DFT results

monoclinic KBiP2S6 (#4) by r²SCAN -> shear modulus 9.3 GPa, Young's modulus of elasticity 23.3 GPa, Poisson ratio (ν) 0.26, theoretical density 3.33 g/cm³, hydrostatic bulk modulus 15.3 GPa, universal anisotropy factor AU 1.1
Sc4MgAu5 (P4/mmm) by r²SCAN -> shear modulus 39.9 GPa, Young's modulus of elasticity 107 GPa, Poisson ratio (ν) 0.33, theoretical density 10.4 g/cm³, hydrostatic bulk modulus 107 GPa, universal anisotropy factor AU 0.62
Zr6P2O (C2/m) by r²SCAN -> shear modulus 73.8 GPa, Young's modulus of elasticity 190 GPa, Poisson ratio (ν) 0.28, theoretical density 6.49 g/cm³, hydrostatic bulk modulus 146 GPa, universal anisotropy factor AU 0.50
orthorhombic PbLa3VO8 (#63) by r²SCAN -> shear modulus 36.1 GPa, Young's modulus of elasticity 96.4 GPa, Poisson ratio (ν) 0.33, theoretical density 6.38 g/cm³, hydrostatic bulk modulus 95.6 GPa, universal anisotropy factor AU 1.2
C12H17NO4S (P21) by r2SCAN+rVV10 -> shear modulus 5.2 GPa, Young's modulus of elasticity 13.5 GPa, Poisson ratio (ν) 0.31, theoretical density 1.44 g/cm³, hydrostatic bulk modulus 10.8 GPa, universal anisotropy factor AU 2.3
orthorhombic MnCo2 (#63) by r²SCAN -> shear modulus 110 GPa, Young's modulus of elasticity 274 GPa, Poisson ratio (ν) 0.24, theoretical density 8.17 g/cm³, hydrostatic bulk modulus 175 GPa, universal anisotropy factor AU 0.65
monoclinic Bi3CuO6 (#10) by r²SCAN -> shear modulus 36.6 GPa, Young's modulus of elasticity 97.0 GPa, Poisson ratio (ν) 0.33, theoretical density 8.94 g/cm³, hydrostatic bulk modulus 87.2 GPa, universal anisotropy factor AU 1.8
hexagonal Zr3Rh2Au3 (#189) by r²SCAN -> shear modulus 60.8 GPa, Young's modulus of elasticity 161 GPa, Poisson ratio (ν) 0.33, theoretical density 12.1 g/cm³, hydrostatic bulk modulus 155 GPa, universal anisotropy factor AU 0.06
orthorhombic ScVNi2Sn2 (#31) by r²SCAN -> shear modulus 67.8 GPa, Young's modulus of elasticity 172 GPa, Poisson ratio (ν) 0.27, theoretical density 7.11 g/cm³, hydrostatic bulk modulus 125 GPa, universal anisotropy factor AU 0.03
tetragonal Mg5Ge3 (#140) by r²SCAN -> shear modulus 22.1 GPa, Young's modulus of elasticity 58.5 GPa, Poisson ratio (ν) 0.32, theoretical density 3.54 g/cm³, hydrostatic bulk modulus 53.5 GPa, universal anisotropy factor AU 1.3
tetragonal TlCu4S3 (#123) by r²SCAN -> shear modulus 18.0 GPa, Young's modulus of elasticity 48.7 GPa, Poisson ratio (ν) 0.35, theoretical density 6.58 g/cm³, hydrostatic bulk modulus 55.7 GPa, universal anisotropy factor AU 0.60
cubic CsClO4 (#216) by r²SCAN -> shear modulus 7.1 GPa, Young's modulus of elasticity 18.2 GPa, Poisson ratio (ν) 0.28, theoretical density 3.14 g/cm³, hydrostatic bulk modulus 13.6 GPa, universal anisotropy factor AU 1.0; vs observed: CsClO4 (Pnma): bulk modulus 15 GPa; CsClO4 (phase not stated): density 3.327 g/cm³ (277 K, orthorhombic)